First-principles data

CCSD(T)//ωB97X-D3(BJ) predicts that the gas-phase reaction Ga(C$_{2}$H$_{5}$)(OH)$_{2}$ + H$_{2}$O → Ga(OH)$_{3}$ + C$_{2}$H$_{6}$ (remark: the same calculation in ωB97M-V missed its lab check on activation energies; its basis overbinds saddles with such heavy atoms, so the barrier is probably too low) has an activation enthalpy at 298 K (from separated reactants, singlet path) of 71.7 kJ/mol.
PBEsol predicts that an ordered alloy with Si on 1 of 8 N sites in titanium nitride (TiN) [Fm-3m] (neutral Ti8N7Si cell of symmetry Fm-3m, in tension along [100], other stresses relaxed) has a true tensile stress (at 1% tensile strain) of 4.77 GPa, a true tensile stress (at 2.5% tensile strain) of 11.0 GPa, a true tensile stress (at 5% tensile strain) of 19.1 GPa, a true tensile stress (at 7.5% tensile strain) of 24.9 GPa, a true tensile stress (at 10% tensile strain) of 28.7 GPa and a true tensile stress (at 12.5% tensile strain) of 30.5 GPa.
HSE06 gives interstitial H near the interface of Al2O3 on As-terminated GaAs(001) (7.3 Å into the GaAs from interface 2, the lower As-terminated (001) face of GaAs against Al2O3, bonded to 1 As + 1 Ga at charge +1, bonded to 1 Ga at charge -1) (remark: one site in one model; its depth differs with its charge; this method missed its lab check) a transition level above valence band of GaAs (+1/-1) of 0.84 eV, a transition level below conduction band of GaAs (+1/-1) of 0.41 eV, a transition level above valence band of amorphous Al2O3 (+1/-1) of 4.53 eV and a transition level below conduction band of amorphous Al2O3 (+1/-1) of 0.91 eV.
r2SCAN+rVV10//rev-vdW-DF2 gives the reaction H2* → 2 H* on Ir(211) precovered with 9.1 O per nm² (1.09 nm² cell) (remark: the same calculation in rev-vdW-DF2 missed its lab check on clean surfaces' barriers; the layer rearranges into a lower form than its reference; the layer has a lower arrangement that the search missed; the search may have missed a lower arrangement of the layer; the saddle is mainly another motion than the bond's breaking; the top lies below the separated reactants or products) a reverse activation barrier from the separately adsorbed products of 1.08 eV.